{"compound": "Cl-covered Si(001)-2×1 with rebonded SB steps", "system": "reaction GeH4(g) + Cl* → H* + GeH3Cl(g) (exchange with a surface group; the two bonds swap partners) at a surface Si atom that is rebonded to a step, 4.73 nm² cell", "method": "RPBE//r2SCAN+rVV10", "remark": "not checked against measurements", "barrier height referenced to the adsorbed state [eV]": 1.87, "E_TS − E(separated reactants) [eV]": 2.13, "reverse activation barrier measured from the adsorbed final state [eV]": 1.27, "effective energy barrier including the desorption step (largest climb from any state to any later state) [eV]": 2.13}
{"compound": "non-crystalline SiO2 with 4.1 surface OH groups per square nanometer", "system": "reaction C5H13O2Si* + H2O → C5H14O3Si + H* at a full inhibitor layer of trimethoxy(propyl)silane (bound by Si(nPr)(OMe)3 + H* → SiC5H13O2* + CH4O; 2.8 per nm²), 1.45 nm² of surface per supercell", "method": "HSE06-D3(BJ)//r2SCAN+rVV10", "remark": "r2SCAN+rVV10 missed its lab check on layers' densities and losses; one patch of a glass that a learned potential made; the slab has a lower form", "surface reaction barrier starting from the adsorbed state [eV]": 1.45, "energy of the transition state with respect to the separated reactants [eV]": 1.08, "E(adsorbed products) − E(separated reactants) [eV]": 0.31, "ΔE, separated reactants → separated products [eV]": 1.08, "desorption energy of the gaseous by-product [eV]": 0.77}